With optB86b-vdW, we obtain for rhombohedral BaPb4Sb2Te3 (R-3m, rhombohedral) a mass per unit volume of 7.58 g/cc, an energy relative to the most stable decomposition products of 130 meV/atom and a DOS at EF of 0.92 per eV per atom. Calculations on Ca3Cu (Pnma) with GGA-PBE yield a mass per unit volume of 2.35 g/cc, a cohesive energy per atom of 2.38 eV per atom and a DOS at EF of 0.96 per eV per atom. Calculations on trigonal Ba2PdCl2 (P-3m1, trigonal) with GGA-PBE yield a mass per unit volume of 4.33 g/cc, an energy relative to the most stable decomposition products of 126 meV/atom and a cohesive energy per atom of 3.75 eV per atom. With r²SCAN, we obtain for cubic CsMn(CN)3 (Fm-3m, cubic) a mass per unit volume of 2.98 g/cc, an energy relative to the most stable decomposition products of 95 meV/atom and a cohesive energy per atom of 5.38 eV per atom. Calculations on CsKS3 (Cmc21) with r2SCAN+rVV10 yield a mass per unit volume of 2.90 g/cc, an energy relative to the most stable decomposition products of 46 meV/atom and a cohesive energy per atom of 3.14 eV per atom. With r²SCAN, we obtain for orthorhombic CeCoGe2 (Cmcm, orthorhombic) a mass per unit volume of 7.72 g/cc, an energy relative to the most stable decomposition products of -19 meV/atom, a cohesive energy per atom of 4.75 eV per atom and a DOS at EF of 0.83 per eV per atom. With r2SCAN+rVV10, we obtain for tetragonal Cs2SrV4O12 (P4/mmm, tetragonal) a mass per unit volume of 3.59 g/cc, an energy relative to the most stable decomposition products of 8 meV/atom and a cohesive energy per atom of 5.74 eV per atom. With r²SCAN, we obtain for tetragonal MnAu (P4/mmm, tetragonal) a mass per unit volume of 12.72 g/cc, an energy relative to the most stable decomposition products of -12 meV/atom, a cohesive energy per atom of 3.67 eV per atom and a DOS at EF of 0.34 per eV per atom.